Computed values

compound  space group  case  method  remark  result  experiment
zinc(II) sulfide  P42/mnm  -  DFT-r2SCAN  -  unit cell dimension a 6.550 angstrom; cell length c 3.835 angstrom; calculated density 3.934 g/cm^3; average nearest-neighbor distance 2.306 angstrom; average distance between Zn and its 4 nearest neighbours 2.338 angstrom  ZnS (wurtzite, P63mc): density 4.09 g/cm³ (natural mineral)
L12 PdAu3  Pm-3m  -  EAM (force field)  -  ΔE (vs. Pmm2 phase) -6.700 meV atom⁻¹  -
Sr6STeSe4  C2/m  -  DFT-PBEsol  -  directionally averaged hole effective mass (harmonic mean) 0.413 mₑ; modulus of rigidity (Hill average) 28.32 GPa; VRH Young's modulus 70.04 GPa; Poisson's ratio (Hill) 0.236; longitudinal wave velocity of the polycrystalline aggregate 4.231 km s⁻¹  -
InPO2  R-3m  -  SevenNet-l3i5 (machine-learned potential)  doubtful: it relaxed to a cell whose proportions differ from the given one's by over 8%  modulus of rigidity (Hill average) 27.58 GPa; VRH Young's modulus 76.08 GPa; elastic stiffness coefficient c11 109.2 GPa; elastic stiffness coefficient c12 65.33 GPa; elastic stiffness coefficient c13 112.5 GPa; elastic stiffness coefficient c33 339.1 GPa  -
VFe2ZnN  P4/mmm  -  PBEsol+DMFT  not the ground state  maximum PM-phase persistent d-shell moment 1.292 Bohr magnetons; largest instantaneous d-shell magnetic moment 2.124 Bohr magnetons; quasiparticle mass renormalization 2.887  -
W2TaSi6  Fmmm  -  HISS  -  theoretical VBM–CBM gap 0.00 eV  -
CaMg2S3  Immm  -  MACE-MPA-0 (machine-learned potential)  -  formation energy per atom -1.64 eV per atom  -
VRuIr2O8  Immm  -  PBEsol+U  -  theoretical VBM–CBM gap 0.00 eV  -
LiLuRuH6  F-43m  -  HLE16  -  mean electronic dielectric constant ε∞ 5.144; mean long-wavelength refractive index 2.268; ne − no 0.000  -
Zn3Se2Te  Imm2  (001)-plane biaxial strain: -1.5%  DFT-PBEsol  doubtful  mean electronic dielectric constant ε∞ 8.068; mean long-wavelength refractive index 2.840  -
MgMnNi4Au2N2  I4/mmm  -  DFT-HSE06  not the ground state; doubtful  formation energy per atom -0.30 eV per atom  -
IrIn2  I4/mcm  -  DFT-HSE06  -  formation energy per atom -0.27 eV per atom  -